First-principles data

Crystal & Space group & Theory & Remark & Result \\
\hline
MgNbF$_{6}$ & R-3, #148 & r2SCAN & the magnetic order is undecided & largest site-resolved magnetic moment 0.49 μB; J$_{s}$ 0.10 T; energy change from FM to the most stable non-FM ordering 0.0 meV per magnetic atom \\
La$_{3}$Cu$_{2}$Si$_{4}$ & P-62m, #189 & r2SCAN & - & largest site-resolved magnetic moment 0.09 μB; J$_{s}$ 0.06 T; magnitude of the spin polarisation P at the Fermi energy 46 %; energy change from FM to the most stable non-FM ordering 20 meV per magnetic atom \\